Calculated properties

formula & case & theory & remark & VBM energy with the top-side vacuum level set to zero [eV] & E_CBM − E_vac (top side) [eV] \\
\hline
5-layer stack of WSe2 in AbA BcB CaC AbA BaB stacking & stacking written from the bottom layer up, anion sites capitalized & LDA & not checked against measurements & -5.109 & -4.175 \\
5-layer stack of WS2 in AbA BcB CaC BcB CbC stacking & stacking written from the bottom layer up, anion sites capitalized & optB86b-vdW & not checked against measurements & -5.306 & -4.205 \\
AbA BcB AbA BaB AcA polytype of 5-layer MoS2 & stacking written from the bottom layer up, anion sites capitalized & optB86b-vdW & not checked against measurements & -5.543 & -4.571 \\
5-layer stack of BN in Ab Bc Cb Ba Ab stacking & stacking written from the bottom layer up, anion sites capitalized & LDA & not checked against measurements & -5.837 & -1.967 \\